Computed values

## 2×1-reconstructed Si(001), otherwise Br-terminated, reaction SiH2Cl2(g) → SiHCl2* + H* (dissociative adsorption) at the two atoms of one dimer (bare Si and bare Si), surface supercell of 2.36 nm²
RPBE//r2SCAN+rVV10 results
remark: not checked against measurements
adsorption energy before reaction (negative if bound): 0.17 eV
reaction energy (from the separated reactants to the product): -1.08 eV